First-principles data

With r²SCAN+rVV10, we obtain for a (110)-oriented surface of CdHg₃Se₄ (Pmn2₁) an ionisation energy of 5.64 eV.

Calculations on the (101) surface of Zn2GeS4 (I-42m) with r²SCAN yield an ionisation energy of 6.54 eV.